Simulation summary

Calculations on PdSb3Zr5 (space group P63/mcm) with r²SCAN yield a worst-axis ρ0λ of 45.0 ×10⁻¹⁶ Ω m².
Calculations on La3Ir2Ga3 (space group Cmcm) with r²SCAN yield a worst-axis ρ0λ of 22.9 ×10⁻¹⁶ Ω m².
Calculations on BiNi2Zr2 (space group P4/mbm) with r²SCAN yield a worst-axis ρ0λ of 35.7 ×10⁻¹⁶ Ω m².
Calculations on murashkoite (FeP) with r²SCAN yield a worst-axis ρ0λ of 146 ×10⁻¹⁶ Ω m².
Calculations on Sc11Co4Al9 (space group Cmmm) with r²SCAN yield a worst-axis ρ0λ of 109 ×10⁻¹⁶ Ω m².
With r²SCAN, we obtain for Ni3Rh3V2 (space group Pmmm) a worst-axis ρ0λ of 18.9 ×10⁻¹⁶ Ω m² and a transport spin polarisation of -29 %.
With r²SCAN, we obtain for Sc3Rh2Ir (space group P-3m1) a worst-axis ρ0λ of 19.8 ×10⁻¹⁶ Ω m².
With r²SCAN, we obtain for Co2B (space group Pnma) a worst-axis ρ0λ of 13.1 ×10⁻¹⁶ Ω m² and a transport spin polarisation of 52 %.
With r²SCAN, we obtain for Ga2SnSr8 (space group C2/m) a worst-axis ρ0λ of 88.1 ×10⁻¹⁶ Ω m² and a transport spin polarisation of 85 %.
Calculations on S4SbTi (space group C2/m) with r2SCAN+rVV10 yield a worst-axis ρ0λ of 130 ×10⁻¹⁶ Ω m².
Calculations on Ru2TeSe3 (space group Pm) with r2SCAN+rVV10 yield a worst-axis ρ0λ of 203 ×10⁻¹⁶ Ω m².
With r²SCAN, we obtain for MgVRh (space group I4/mmm) a worst-axis ρ0λ of 60.5 ×10⁻¹⁶ Ω m².